Q: What does r2SCAN meta-GGA give for Mg1 O3 Ti1 (space group C2/m) ((001) plane strained biaxially by +1%)?
A: The theoretical bandgap energy is 3.21 eV.
In the lab, unstrained Mg1 O3 Ti1 (geikielite, R-3) shows a band gap of 3.7 eV.